Task: estimate the r2SCAN meta-GGA result for VRhSb [F-43m] (under 5 GPa pressure) (remark: without LO-TO splitting).
Answer: highest Γ-point phonon frequency 229 1/cm